m-hafnium oxide, fluorine in an interstitial position next to a niobium-for-hafnium substitution, charge -1, spin 1/2, about C1 symmetry, nucleus: Hf with 7 O at 2.04 to 2.26 Å, 3.44 Å from the atom with the most spin by DD-PBE0 on HSE06 geometries (remark: hardly checked against measurements for such a metal; the isotropic part lacks core polarization) → isotropic hyperfine coupling constant of ¹⁷⁷Hf 13.3 MHz, axial part (A∥ − A_iso)/2 of the ¹⁷⁷Hf hyperfine tensor -0.32 MHz